Computed values

## zinc at the coincidence-lattice interface of rhodium (111) with the tantalum-terminated (0001) face of WC-type TaN, on the most strongly compressed Rh site, 1.00 nm²/solute, 16:13 matched surface cells, rotated 13.9°, TaN strained by 1.5%/1.5%
r²SCAN results
remark: not checked against measurements; an idealized interface, with no sites tried inside the TaN
solute binding energy relative to a substitutional site in bulk Rh, negative if bound: -0.09 eV

## gaseous Mo(cyclo[NSiH2NHSiH2])(N(CH3)2)3
ωB97M-V//ωB97X-D3(BJ) results
GS spin multiplicity: 1